DFT-PBEsol predicts that CdMoSr2O6 (Fm-3m) (on the lattice of Sr2UCdO6) has a mean electron effective mass of 1.86 m_e.
optB88-vdW gives cubic PbHfO$_3$ (remark: doubtful) a hole mass (harmonic mean over directions) of 1.640 m_e.
rVV10 gives MoTaSeTe3 (P3m1) a formation energy of -0.33 eV/atom.
PET-OMat-S (machine-learned potential) predicts that Hf3Ta2AlC2 (P3m1) (remark: without LO-TO splitting) has a highest zone-center phonon frequency of 609 cm-1.
DFT (r2SCAN) predicts that ZrIn$_6$ (Fm$\bar{3}$m) has a formation energy of -0.17 eV/atom.
LMBJ predicts that BeMg$_2$SSe$_2$ (Imm2) has a mean electron effective mass of 0.53 m_e.
DFT-PBEsol gives CdPt$_5$Pd$_2$ (I4/mmm) (applied [001]–[100] shear of +5.4%) a density of states within about 0.2 eV of the Fermi level of 1.140 states/eV per atom and a shear stress of 4.898 GPa.
r²SCANh gives LiY$_2$RuO$_6$ (C2/m) (pressure: 20 GPa) a net magnetic moment of 0.30 μB/atom.
PET-OMat-S (machine-learned potential) predicts that TaRuCoAl9 (R3) has a lowest optical phonon at the zone centre (negative if imaginary) of 111.6 cm⁻¹.
DFT (r2SCAN) gives Ba$_2$Al$_2$P$_2$O (I4/mmm) (using the Ba$_2$Sc$_2$P$_2$O cell parameters) a density of states within about 0.2 eV of the Fermi level of 0.378 states/eV per atom.
DFT (LDA) predicts that Hg$_2$Ge$_2$PAs$_3$ (P1) (remark: doubtful: it includes the strain energy of another functional's geometry) has a formation energy of 0.01 eV/atom.
SCAN0 gives YScCu$_2$Te$_4$ (P2/m) an onset of strong absorption (10 per μm) of 2.587 eV, a reflectance at 589 nm of 29.98 %, a refractive index at 589 nm of 3.420, an extinction coefficient at 589 nm of 0.011, a refractive index at 193 nm of 2.018 and an extinction coefficient at 193 nm of 1.716.
vdW-DF-cx predicts that Hf$_3$TiS$_4$Se$_4$ (P$\bar{3}$m1) has a density of states within about 0.4 eV of the Fermi level of 0.167 states/eV per atom.
rev-vdW-DF2 gives AgNCO (Cmcm) (pressure: 2 GPa) a volume of 13.7 Å³/atom.
DFT-PBEsol gives Lu3TlC (Pm-3m) a bulk modulus of 95 GPa.
hybrid DFT (HSE06) predicts that antiperovskite Lu$_3$AlC has a volume of 21.5 Å³/atom.
DFT (r2SCAN) predicts that Mg$_3$Pt$_3$Zn$_2$ (Immm) (under biaxial strain of +1.5% in the (001) plane) has a lattice constant a of 3.688 Å, a lattice constant b of 4.120 Å, a lattice constant c of 16.18 Å, a density of 10.66 g/cm³, a mean distance to the nearest neighbour of 2.688 Å and a shortest distance from Mg to its first shell of neighbours of 2.726 Å.
DFT (r2SCAN) predicts that L12 CrPd$_3$ (under biaxial strain of +1.6% in the (001) plane) has a net magnetic moment of 0.00 μB/atom.
DFT (LDA) predicts that KMg4PAs2 (P4/mmm) (at 2 GPa) has a mean electron effective mass of 0.36 m_e.
PET-OMat-S (machine-learned potential) gives In$_2$Al$_5$As$_4$Bi$_3$ (R3m) (remark: without LO-TO splitting) a highest zone-center phonon frequency of 344 cm-1.
DFT-PBEsol gives Lu$_2$NbVO$_8$ (C2) (pressure: 3 GPa) a longest distance from Lu to its first shell of neighbours of 2.390 Å and a change in volume of -1.959 %.
sX-LDA gives TaReTe4 (Pmmn) a calculated band gap of 0.65 eV.
HSEsol+SOC gives La$_2$Sc$_2$HfZrPt$_4$ (C222) a calculated band gap of 0.00 eV.
DFT (r2SCAN) gives Ge$_6$SiC (P3m1) (under biaxial strain of -2.4% in the (0001) plane) a density of states within about 0.2 eV of the Fermi level of 0.076 states/eV per atom, an energy relative to the unstrained cell of 15.43 meV/atom and a mean in-plane stress, positive in tension of -5.252 GPa.
DFT (LDA) gives In$_2$B$_2$PSb$_3$ (P$\bar{4}$m2) a density of states within about 0.2 eV of the Fermi level of 0.093 states/eV per atom.
WC gives Mg$_3$Y$_3$PtAuAl (P$\bar{6}$) a calculated band gap of 0.00 eV.
r²SCAN+rVV10 predicts that SnSTe (Pm) (ordering with Pm symmetry, 63% of pairs unlike) has a volume of 28.2 Å³/atom.
hybrid DFT (HSE06) gives LiLuO2 (I41/amd) (-0.75% biaxial strain in the (110) plane) a calculated band gap of 5.81 eV.
rVV10 predicts that MnPt$_2$Al (Cmmm) (under biaxial strain of +3% in the (010) plane) (remark: not the ground state) has a volume of 15.3 Å³/atom.
MACE-MPA-0+D3(BJ) (machine-learned potential) predicts that SrBi2O4 (C2/m) (-3% biaxial strain in the (100) plane) has an energy relative to the unstrained cell of 9.018 meV/atom and a mean in-plane stress, positive in tension of -2.604 GPa.
rigid-ion Morse (force field) predicts that Ni$_2$SiO$_4$ (Fd$\bar{3}$m) (-0.5% strain applied along the [111] axis) has an energy relative to the unstrained cell of 0.221 meV/atom and a uniaxial stress, positive in tension of -1.490 GPa.
DFT (r2SCAN) predicts that TiCo$_2$Al$_5$ (I4/mmm) has a volume of 13.5 Å³/atom.